First-principles data

| formula | space group | theory | bulk modulus [GPa] |
|---|---|---|---|
| tetragonal Co2 Pd1 | I4/mmm | DFT (r2SCAN) | 189 |
| cubic C4 Hf3 Sc1 | Pm-3m | DFT (r2SCAN) | 225 |
| GaVO2 | R-3m | DFT (r2SCAN) | 120 |
| cubic Lu2 Se3 | Ia-3 | DFT (r2SCAN) | 60 |
| double perovskite Ba2CdTeO6 | - | DFT (r2SCAN) | 126 |
| cubic Ir1 Ni1 P6 | Pn-3 | DFT (r2SCAN) | 146 |
| trigonal In1 O2 Rb1 | P3_121 | r2SCAN+rVV10 | 58 |
| Sr4Ca2Hf3O10S2 | P21/c | DFT (r2SCAN) | 115 |
| ZrNiSi | F-43m | DFT (r2SCAN) | 157 |
| tetragonal Al1 Fe1 Ru1 V1 | P4/nmm | DFT (r2SCAN) | 246 |
| rhombohedral Nb2 Pb1 S4 | R-3m | r2SCAN+rVV10 | 60 |
| spinel Zn2SiO4 | - | DFT (r2SCAN) | 211 |
| Na2Mg5Al18O32F2 | R-3m | DFT (r2SCAN) | 140 |
| Y2C electride | R-3m | r2SCAN+D4 | 66 |
| tetragonal Ge1 Mn1 Y1 | P4/nmm | DFT (r2SCAN) | 84 |
| monoclinic Au1 Mn1 Te4 | P2/m | DFT (PBEsol) | 36 |
| orthorhombic Al1 As1 Au2 Ge3 | Pmma | DFT (r2SCAN) | 81 |
| FeB2 | P63/mmc | DFT (r2SCAN) | 263 |
| orthorhombic Ag2 Nb3 Se6 | Pbcn | DFT (r2SCAN) | 67 |
| Ca16Hf15TeO48 | P1 | DFT (r2SCAN) | 165 |
| orthorhombic Pd7 Sn10 Zr6 | C222 | DFT (r2SCAN) | 109 |
| monoclinic O10 Rb1 V4 | C2/m | DFT (r2SCAN) | 67 |
| cubic Al6 Mg4 O12 S1 | I-43m | DFT (r2SCAN) | 109 |
| orthorhombic Ge1 Hf2 Sc2 Se1 Si2 | Cmcm | DFT (r2SCAN) | 115 |